Simulation summary

Crystal & Symmetry & Case & Functional & Remark & Isotropic ²⁹Si hyperfine parameter A_iso [MHz] & Axial component b of the ²⁹Si hyperfine tensor (A∥ = a + 2b) [MHz] \\
\hline
diamond cubic Si & #227 & pair made of a substitutional Al impurity and an interstitial Cr atom, charge +1, spin 2, about Cs symmetry, nucleus: Si with 3 Si at 2.35 to 2.37 Å, 1 Al at 2.55 Å and 1 Cr at 2.65 Å, 2.65 Å from the atom with the most spin, mean of 2 alike & DD-PBE0 on HSE06 geometries & the isotropic part lacks core polarization & 5.84 & 2.16 \\